Task: estimate the r2SCAN meta-GGA result for Nb in Im-3m.
Answer: bulk modulus 174 GPa
As measured, Nb (Im-3m) has a bulk modulus of 170.2 GPa (bcc).

Task: estimate the PET-OMAD-S+D3(BJ) (machine-learned potential) result for SnCdS₂ in R3m (-0.75% [11̄00] uniaxial strain).
Answer: strain energy per atom 0.177 meV atom⁻¹ and uniaxial tensile stress (negative in compression) -0.254 GPa